melt-quenched amorphous Fe–Co–Zr (51 at.% Fe, 34 at.% Co and 15 at.% Zr) by r2SCAN meta-GGA (remark: a learned potential made the glass) => harmonic heat capacity (100 K) 0.231 J/(g K), harmonic heat capacity (150 K) 0.305 J/(g K), harmonic heat capacity (200 K) 0.342 J/(g K), harmonic heat capacity (250 K) 0.361 J/(g K), harmonic heat capacity (300 K) 0.373 J/(g K), harmonic heat capacity (400 K) 0.385 J/(g K)